Simulation summary

Q: What does r²SCAN give for La2RuInC [P4/mmm, tetragonal] (remark: metallic, and in good metals electrons carry most of the heat)?
A: The bulk modulus divided by modulus of rigidity is 2.42, the longitudinal speed of sound is 4.44 km/s, the transverse acoustic velocity is 2.29 km/s, the average sound speed v_avg is 2.56 km/s, the Debye temperature TD is 267 K and the theoretical minimum κL is 0.62 W m⁻¹ K⁻¹.

Q: What does r²SCAN give for LiRh2Ge [Fm-3m, cubic]?
A: The K0 is 188 GPa.

Task: estimate the r²SCAN+U result for Cs3Ag2PuCl8 [C2/m].
Answer: distance to the convex hull 65 meV/atom and ρ 3.85 g/cm3

Task: estimate the r²SCAN+rVV10 result for BaGa2Se4 [Cccm, orthorhombic].
Answer: modulus of elasticity in shear 18.4 GPa, E 46.4 GPa, ν 0.26, ρ 4.91 g/cm3, B 31.5 GPa and elastic anisotropy index Aᵁ 0.41
Experimentally, BaGa2Se4 (Cccm) has a density of 4.78 g/cm³ (SrAl2Se4 type, directly measured density).

Q: What does r²SCAN give for Na2ZnSi2O6 [C2/c, monoclinic]?
A: The single-crystal elastic constant C46 is 11.2 GPa.

Task: estimate the r²SCAN with spin–orbit coupling result for C12H18MoN4O4 [Cc].
Answer: spin-orbit-induced spin splitting in the valence band 0.00 meV and spin splitting ΔCB 5 meV

Q: What does r²SCAN give for Ba7PdAg4 [Cm]?
A: The single-crystal elastic constant C46 is 0.1 GPa.

Task: estimate the r²SCAN+rVV10 result for Y2SbSe [Pmmn, orthorhombic].
Answer: electronic DOS at the Fermi energy 0.33 per eV per atom